First-principles data

harmonic transition-state theory on rev-vdW-DF2 predicts that the reaction CH2CNHC* → CH2CNC* + H* on Co(0001) (remark: this method missed its lab check on barriers) has a log10(k$_1$/s⁻¹), forward step, T = 200 °C of 2.6, a log10(k$_1$/s⁻¹), forward step, T = 300 °C of 4.5, a log10(k$_1$/s⁻¹), forward step, T = 400 °C of 5.8 and a log10 of the site-normalized backward rate constant in s⁻¹ at unit coverages, 300 °C of 3.3. PBEsol on HSE06 geometries predicts that N on O's site next to a vacancy of La in hexagonal La2O3 (space group P-3m1) (charge +1, spin 1/2, on the O site with 4 La at a mean 2.39 Å, about C1 symmetry) has a combined contribution of all lanthanum atoms to the net spin magnetisation of 0.05 electrons, a combined contribution of all nitrogen atoms to the net spin magnetisation of 0.59 electrons and a combined contribution of all oxygen atoms to the net spin magnetisation of 0.36 electrons. HSE06-D3(BJ)//r2SCAN+rVV10 gives an inhibitor layer of acetylacetone (enol) (bound by Hacac + OH* → C5H7O2* + H2O) on hydroxylated ZrO$_2$($\bar{1}$11) in the monoclinic phase, with 4.5 bridging OH/nm² (1.33 nm² surface unit cell) (remark: r2SCAN+rVV10 missed its lab check on layers' densities and losses) a saturation packing density, limited by available sites or by a loss of over 1.0 eV in energy gain relative to the first molecule of 3.0 molecules per nm². r2SCAN + T-matrix and Boltzmann transport predicts that the zinc interstitial in bixbyite diindium trioxide (space group Ia$\bar{3}$) (defect charge +2, concentration 1e20 cm⁻³, carrier-phonon scattering not included) (remark: this method missed its lab check on dopants that give free carriers; the defect's scattering is probably a little low) has a ⟨τ$_{ph}$-def⁻¹⟩ at 0.5 THz (IFC perturbation only) of 0.16 ns⁻¹, a ⟨τ$_{ph}$-def⁻¹⟩ at 1 THz (IFC perturbation only) of 3.2 ns⁻¹, a ⟨τ$_{ph}$-def⁻¹⟩ at 1.5 THz (IFC perturbation only) of 25 ns⁻¹, a ⟨τ$_{ph}$-def⁻¹⟩ at 2 THz (IFC perturbation only) of 96 ns⁻¹, a ⟨τ$_{ph}$-def⁻¹⟩ at 3 THz (IFC perturbation only) of 120 ns⁻¹ and a ⟨τ$_{ph}$-def⁻¹⟩ at 4 THz (IFC perturbation only) of 110 ns⁻¹. transition-state theory on optB88-vdW//r2SCAN+rVV10 predicts that (benzene)(1,3-cyclohexadiene)ruthenium adsorbed on AlN(0001) with every outermost Al atom capped, 75% by NH$_2$ and 25% by NH$_3$ (1.00 nm² slab cell, gas phase at 10 Pa) (remark: not checked against measurements; the polar slab has an unscreened field) has a log10(equilibrium coverage) of the molecularly adsorbed species at 250 °C, as a fraction of sites and with reactions neglected of -7.0. PBEsol gives the band of the bend of GeH bonded to three Si (2 modes per cell) at the reacting site after the step SiH2Cl2(g) → SiHCl2* + H* (at neighbouring atoms of two dimers in one row (bare Ge and bare Ge)) on Si(001)-2×1 surface without adsorbates (2.4 nm² supercell) (remark: not checked against measurements; the product may have lower forms) an IR intensity per cell from the dynamic dipole normal to the surface of 0.0 km/mol. rev-vdW-DF2 predicts that an ordered monolayer of the amine C18H39N (R-NH2 → RNH2*, R = octadecyl) on clean Cu$_2$O(111) surface (molecular coverage 4.84 nm⁻², 3 per periodic cell) (remark: this kind of calculation missed its lab check; such tilts were far too large; a non-stoichiometric surface may be more stable; not every molecule is bonded to the surface; includes a rearrangement of the surface) has an avg. tail tilt vs. surface normal of 32.7 °. r2SCAN+rVV10 predicts that the reaction In-O + H2O → In-OH + H-O of one molecule with one In-O bond in amorphous phase of InGaZnO$_4$ (at one 2.1 Å bond picked for a low product, with the attacked In bonded to 5 O, and the leaving O to 2 In and 2 Zn at angles of 101°, 119° and 128° to the bond, in the product) (remark: a learned potential made the glass; other bonds change too; the molecule falls apart with no barrier; the attacked bond doesn't fully break) has an In–O distance for the scissile bond (attacked to departing atom) of 2.20 Å, an In(attacked)–O(molecule) distance of 2.22 Å, an O(molecule)–H(transferred) distance of 3.79 Å and a separation between the departing oxygen and the hydrogen being transferred of 0.99 Å. r2SCAN predicts that a Zn atom (bonded to 4 O; 3.31 Å from the defect) at interstitial H (charge -1; as a hydroxyl; nearest metals Zn at 2.3 Å, Ga at 2.4 Å, Zn at 2.9 Å, In at 2.9 Å and Ga at 3.0 Å) in amorphous In-Ga-Zn oxide (In:Ga:Zn = 1:2:1) (remark: such values missed their lab check; a learned potential made the glass; metals trap two of the electrons, and in HSE06 such forms are almost never as stable as charge +1; includes a lasting rearrangement of the glass) has an electric quadrupole interaction constant C_Q(⁶⁷Zn) of 30.1 MHz and an asymmetry parameter η of the electric field gradient tensor of 0.52. rev-vdW-DF2 gives Ta(CH$_3$OH)(CH$_3$O)(NH$_2$) adsorbed on (10$\bar{1}$1)-oriented ε-TaN terminated by nitrogen atoms a Bader charge on the adsorbate (net) of 0.77 e, a ΔΦ$_{ads}$ at an area of 1.12 nm² per adsorbate of -1.08 eV and an upper end of the adsorbate's harmonic vibrational spectrum of 3428 1/cm. HISS + transition-state theory with r2SCAN prefactors gives hydrogen interstitial defect in a-Ga-Zn-O, Ga/Zn = 1/1 (162-atom supercell, sample 2) (remark: a learned potential made the glass; the activation energy is too high, to judge by measurements) a diffusion activation energy of the defect (charge state +1, 100–400 °C) of 1.18 eV and a log10 of the pre-exponential factor of the diffusion coefficient in cm²/s, q = +1, from 100 to 400 °C of -1.3. optB88-vdW//rev-vdW-DF2 predicts that the reaction Mo((CH3)3CN)2(N(CH3)2)2* → Mo(CH3C(CH2)(CH3)N)((CH3)3CN)(N(CH3)2)2* + H* on Mo(110) precovered with 9.1 O per nm² (1.75 nm² surface supercell) (remark: the same calculation in rev-vdW-DF2 missed its lab check on clean surfaces' barriers; the layer rearranges into a higher form than its reference, and a lower one may exist) has a forward activation barrier from the adsorbed reactant of 1.37 eV. ωB97M-V//ωB97X-D3(BJ) predicts that the gas-phase protolysis TiCpCl3 + HCOOH → Ti(HCOO)CpCl2 + HCl (remark: this method missed its lab check on transition metals' reaction enthalpies) has an enthalpy change of the reaction at 298 K of 16.5 kJ mol⁻¹, a reaction Gibbs energy Δ$_r$G at 100 °C and 1 bar of 29.3 kJ mol⁻¹, a reaction Gibbs energy Δ$_r$G at 200 °C and 1 bar of 33.0 kJ mol⁻¹, a reaction Gibbs energy Δ$_r$G at 300 °C and 1 bar of 36.5 kJ mol⁻¹ and a reaction Gibbs energy Δ$_r$G at 400 °C and 1 bar of 40.1 kJ mol⁻¹. harmonic transition-state theory on RPBE//rev-vdW-DF2 gives the splitting of adsorbed IrF into iridium and fluorine adatoms on the (211) face of iridium already covered with 11.0 oxygen atoms per square nanometer (1.09 nm² surface supercell) (remark: the layer rearranges into a higher form than its reference, and a lower one may exist; an adsorbed state may be short-lived; the barrier may be too high, as the path starts above the reactants' lowest state; the search may have missed a lower arrangement of the layer) a log10 of the site-normalized backward rate constant in s⁻¹ at unit coverages, 300 °C of 6.4. transition-state theory on ωB97M(2)//ωB97M-V gives the gas-phase reaction GeH3(nPr) → GeH4 + propene (remark: not checked against measurements) a log10 of the HPL rate constant k∞ in s⁻¹ at 200 °C of -24.8, a log10 of the HPL rate constant k∞ in s⁻¹ at 300 °C of -18.1 and a log10 of the HPL rate constant k∞ in s⁻¹ at 400 °C of -13.4. PBE0-D3(BJ)//ωB97X-D3(BJ) gives the gas-phase ion-pair formation e⁻ + ZrCl2(NMe2)2 → ZrCl2(NMe2)⁺ + NMe2⁻ + e⁻ (remark: not checked against measurements) a thermochemical threshold at 0 K of 10.06 eV. ωB97M(2)//PBE0-D3(BJ) predicts that the gas-phase reaction Hf(NiPr2)(OMe)3 → Hf(OMe)3 + NiPr2 (remark: not checked against measurements) has a reaction enthalpy for bond cleavage at 298 K of 380.5 kJ mol⁻¹. r2SCAN + Boltzmann transport with a constant mean free path predicts that orthorhombic ScRhSi$_2$ (space group Pnma) (crystal structure from r2SCAN, cell edges b, a, c in order of increasing length) (remark: not checked against measurements) has a three-axis average of the transverse orbital MR at a field-mean free path product of 100 T nm of 3.1 %, a three-axis average of the transverse orbital MR at a field-mean free path product of 1000 T nm of 73 %, a longitudinal orbital magnetoresistance Δρ/ρ at Bℓ = 100 T nm, averaged over three axes of 1.3 % and a longitudinal orbital magnetoresistance Δρ/ρ at Bℓ = 1000 T nm, averaged over three axes of 22 %. optB88-vdW//rev-vdW-DF2 predicts that CNH bound to the Si-terminated (210) face of HfSi (unit cell with b < c < a) (remark: the same calculation in rev-vdW-DF2 missed its lab check) has a formation energy relative to CH$_4$(g), NH$_3$(g) and H$_2$(g) of 1.55 eV. detailed balance with unit sticking on rev-vdW-DF2 predicts that C$_2$H$_4$ adsorbed on Si-terminated t-WSi$_2$(112) (remark: this method missed its lab check on binding energies) has a base-10 logarithm of the desorption rate constant in s⁻¹ at 200 °C of 3.0, a base-10 logarithm of the desorption rate constant in s⁻¹ at 300 °C of 5.4 and a base-10 logarithm of the desorption rate constant in s⁻¹ at 400 °C of 7.1. rev-vdW-DF2 gives the dissociation of Al(acac)(CH$_3$)* into Al(CH$_3$)* and acac* on Al/Ni-terminated NiAl(110) (acac: acetylacetonate) (remark: DFT didn't follow the whole path) a r(Al···O) of the scissile bond in the transition structure of 2.55 Å, a ν‡ (magnitude of the imaginary frequency, fixed slab) of 69 1/cm, a q$_{Bader}$(ads) at the TS of -0.26 e and a ZPE correction to the forward barrier of -0.04 eV. r2SCAN+rVV10 predicts that a surface Ru atom (bonded to 9 Ru, and to O of the adsorbate; level with the adsorbate-free surface's top heavy atom) beside intact adsorbed SiMe3(OH) on bare Ru(0001) (coverage 0.99 per nm²) has a Ru-Ru bond length (min) of 2.60 Å, a longest Ru–Ru bond length of 2.73 Å and a r(Ru_surf–O_ads) of 2.22 Å. DD-r2SCAN gives a tin-for-titanium substitution in anatase (titanium(IV) oxide) (ground-state structure at each charge state q) (remark: not checked against measurements) a lowest eigenvalue of the elastic dipole tensor in charge state 0 (positive for lattice expansion) of 9.0 eV, an intermediate principal elastic dipole component, charge 0 (sign convention: positive = expansive) of 9.1 eV and a largest eigenvalue of the defect force-dipole tensor at charge 0 (positive when the defect expands the lattice) of 9.1 eV. rev-vdW-DF2 gives SiH$_2$I surface species on a CoSi$_2$(111) slab with silicon termination a minimum adsorbate–surface Si–Co distance of 2.33 Å, a shortest bond from adsorbate Si to surface Si of 2.79 Å, a Si–H bond distance in the adsorbate of 1.50 Å and a Si–I bond distance in the adsorbate of 2.55 Å. PBEsol gives V,N-codoped polar orthorhombic Hf$_{0.5}$Zr$_{0.5}$O$_2$ (Pca2₁) with V on 12.5% of cation sites and N on 6.25% of anion sites (zero external stress, random alloy modelled by one Hf$_{14}$Zr$_{14}$V$_4$O$_{60}$N$_4$ SQS) a one third of the trace of the static dielectric tensor at fixed strain of 29.8, a low-frequency dielectric constant along [100], the long axis, at constant strain of 22.2, a static dielectric constant along b at fixed strain of 33.9 and an ε$_c$ at fixed strain (static, polar axis) of 33.4. HSE06 gives O interstitial in amorphous In-Ga-Zn-O (In:Ga:Zn = 3:2:1) (where at net charge 0 the defect is a peroxide dumbbell, its two O ends bound to In at 2.12/2.18 Å and 2.19/2.25 Å respectively) (remark: a learned potential made the glass; not checked against measurements, and a related check on crystals missed; one site in one model) a (0/2−) CTL above the VBM of 1.79 eV. r2SCAN+rVV10 predicts that Hf$_{0.5}$Zr$_{0.5}$O$_2$ in the antipolar orthorhombic phase, space group Pbca (No. 61) (zero external stress, random alloy modelled by one Hf$_{16}$Zr$_{16}$O$_{64}$ SQS) (remark: not checked against measurements) has an energy relative to the polar orthorhombic Pca2_1 phase of -16.8 meV per formula unit. r2SCAN gives Ni_i at the 90° C-core Shockley partial in the basal plane of hexagonal carborundum (SiC) (space group P6$_3$mc) (4H polytype, Burgers vector 1/3⟨1-100⟩, line along ⟨11-20⟩, glide plane (0001), core structure: glide set, with the double-period reconstruction, one defect per 12.3 Å of line) (remark: this method missed its lab check in Si) an E$_b$ to the dislocation (q = 0, E$_b$ > 0 attractive) of 2.61 eV and an E$_b$ to the dislocation (q = +1, E$_b$ > 0 attractive) of 3.10 eV. HSE06-D3//r2SCAN+rVV10 predicts that the H$_2$S/amorphous HfO$_2$ adsorption system with a bare substrate (adsorbed as the whole molecule, 0.84 per square nanometre) (remark: not checked against measurements; one small patch, and a learned potential made the glass; at best metastable, as a reacted form is lower in r2SCAN+rVV10) has a ΔE$_{ads}$ (negative means binding) of -1.15 eV. r2SCAN predicts that fluorine substituting for oxygen in amorphous indium gallium zinc oxide (In:Ga:Zn = 2:2:1) (O site originally coordinated by three In at 2.04, 2.06 and 2.07 Å, Fermi level at the CBM, relative to ½F$_2$ and ½O$_2$) (remark: a learned potential made the glass; not checked against measurements; one site in one model) has a ΔE$_f$ (charge +1) of -1.19 eV. scalar-relativistic r2SCAN gives a single gas-phase pair of neutral Sn and Hf atoms (lowest-energy spin-unrestricted solution found) a N$_α$ − N$_β$ at R = 0.9 Å of 2, a N$_α$ − N$_β$ at R = 1 Å of 2, a N$_α$ − N$_β$ at R = 1.1 Å of 2, a N$_α$ − N$_β$ at R = 1.2 Å of 2, a N$_α$ − N$_β$ at R = 1.3 Å of 2 and a N$_α$ − N$_β$ at R = 1.4 Å of 2. DD-r2SCAN gives Cu on Ge's site in diamond-cubic Ge (space group Fd-3m) (net spin 2 μB at charge -1 and 1 μB at charge -2) (remark: the spin is unsure; depends on the cell's size; such values missed their lab check) a luminescence band width at 0 K for capture of an electron by the defect with charge -1 of 0.06 eV and an emission FWHM at 0 K for hole capture in charge state -2 of 0.04 eV.